First-principles data

- AgCr2F7(10-1) surface (P-1): r2SCAN meta-GGA H2O adsorption energy E_ads from the exchange-correlation functional used in this trial -1.98 eV
- CsK2SnBS5(10-1) surface (P-1): r2SCAN+rVV10 H2O adsorption energy E_ads from the exchange-correlation functional used in this trial -0.68 eV